Simulation summary

Compound & Symmetry & Functional & Result \\
\hline
ThCuAsO & P4/nmm, no. 129 & DFT-r2SCAN & zz component of the Th electric-field-gradient tensor in its principal axis system 14.2 ×10²¹ V/m²; EFG asymmetry (Th) 0.00; Th quadrupolar coupling constant CQ (absolute value) 1067 MHz; frequency of the uppermost Th NQR line 320 MHz; zz component of the Cu electric-field-gradient tensor in its principal axis system 0.28 ×10²¹ V/m²; EFG asymmetry (Cu) 0.00 \\
Rb2NaEuF6 & I4/m & DFT-r2SCAN & zz component of the Rb electric-field-gradient tensor in its principal axis system -2.37 ×10²¹ V/m²; EFG asymmetry (Rb) 0.10; Rb quadrupolar coupling constant CQ (absolute value) 7.65 MHz; frequency of the uppermost Rb NQR line 3.83 MHz; zz component of the Na electric-field-gradient tensor in its principal axis system -0.053 ×10²¹ V/m²; EFG asymmetry (Na) 0.41 \\
C4H4O4Pb & P21/c & r²SCAN+rVV10 & zz component of the Pb electric-field-gradient tensor in its principal axis system 13.9 ×10²¹ V/m²; EFG asymmetry (Pb) 0.30 \\
Pd5Bi4 & I4/m & DFT-r2SCAN & zz component of the Bi electric-field-gradient tensor in its principal axis system -28.3 ×10²¹ V/m²; EFG asymmetry (Bi) 0.67; Bi quadrupolar coupling constant CQ (absolute value) 289 MHz; frequency of the uppermost Bi NQR line 46.4 MHz \\
Li6HgSn & R-3m & DFT-r2SCAN & zz component of the Sn electric-field-gradient tensor in its principal axis system 6.37 ×10²¹ V/m²; EFG asymmetry (Sn) 0.00 \\
ZrTiCu4 & P4/mmm, no. 123 & DFT-r2SCAN & zz component of the Zr electric-field-gradient tensor in its principal axis system 3.94 ×10²¹ V/m²; EFG asymmetry (Zr) 0.00; Zr quadrupolar coupling constant CQ (absolute value) 16.8 MHz; frequency of the uppermost Zr NQR line 5.03 MHz; zz component of the Ti electric-field-gradient tensor in its principal axis system 2.58 ×10²¹ V/m²; EFG asymmetry (Ti) 0.00 \\
CaAg5Zn7 & Imm2, no. 44 & DFT-r2SCAN & zz component of the Ca electric-field-gradient tensor in its principal axis system -0.55 ×10²¹ V/m²; EFG asymmetry (Ca) 0.10; Ca quadrupolar coupling constant CQ (absolute value) 0.541 MHz; frequency of the uppermost Ca NQR line 0.116 MHz \\
Ca4CuIn & C2/c, no. 15 & DFT-r2SCAN & zz component of the Cu electric-field-gradient tensor in its principal axis system 2.81 ×10²¹ V/m²; EFG asymmetry (Cu) 0.01; Cu quadrupolar coupling constant CQ (absolute value) 15.0 MHz; frequency of the uppermost Cu NQR line 7.48 MHz; zz component of the In electric-field-gradient tensor in its principal axis system -7.40 ×10²¹ V/m²; EFG asymmetry (In) 0.64 \\